At the rev-vdW-DF2 level, Pt(CH2)(CH3)/Pt(111) shows a shortest bond between an Pt atom of the adsorbate and an Pt atom of the surface of 2.60 Å, a shortest interfacial C–Pt bond, adsorbate C to surface Pt of 2.04 Å, a d_max(Pt-C) within the adsorbate of 2.03 Å and a C–H bond length in the adsorbate of 1.10 Å.